Computed values

crystal & space group & system & functional & result & experiment \\
\hline
TaW7 & Im-3m & (100) surface, ending in 4 W over TaW3 & r²SCAN & E_vac − EF 4.16 eV & - \\
Sr2BN2F & Pnma & - & r²SCAN & E above hull 0.0 meV per atom; energy of cohesion 5.42 eV per atom; ρ 3.94 g/cc & Sr2BN2F (orthorhombic): density 3.933 g/cm³ (X-ray density) \\